Calculated properties

When CuPtPd₂ (P4₂/mmc, No. 131) is calculated with r2SCAN (remark: the magnetic order is undecided), the total magnetic moment per atom is 0.14 μB per atom.

We ran r2SCAN on Cs2CdCoO4 (I-4) and found that its total magnetic moment per atom is 0.00 μB per atom.

We ran r2SCAN+rVV10 on Cd₂CaSb₂ (P3̄m1, No. 164) and found that its total magnetic moment per atom is 0.00 μB per atom.

When Pt₃PrSi (P4mm, No. 99) is calculated with PBE (remark: 4f moments left out), the total magnetic moment per atom is 0.00 μB per atom.

When FeMn₂Sb₂ (P3m1, No. 156) is calculated with r2SCAN, the total magnetic moment per atom is 0.00 μB per atom.

When bixbyite Gd₂O₃ is calculated with HSE06, the total magnetic moment per atom is 0.00 μB per atom.

We ran r2SCAN on Ir₃Os₆Ta (R3m, No. 160) and found that its total magnetic moment per atom is 0.00 μB per atom.

When cubic LaNaCs₂Br₆ is calculated with r2SCAN+rVV10, the total magnetic moment per atom is 0.00 μB per atom.

We ran r2SCAN on U₂Ca₄O₉ (C2/c, No. 15) and found that its total magnetic moment per atom is 0.00 μB per atom.

When FeAg₂I₄ (I4̄2m, No. 121) is calculated with r2SCAN+rVV10, the total magnetic moment per atom is 0.00 μB per atom.

We ran r2SCAN on BiLi₃O₃ (R3̄, No. 148) and found that its total magnetic moment per atom is 0.00 μB per atom.

We ran HSE06 on Lu₂O₃ (R3̄c, No. 167) and found that its total magnetic moment per atom is 0.00 μB per atom.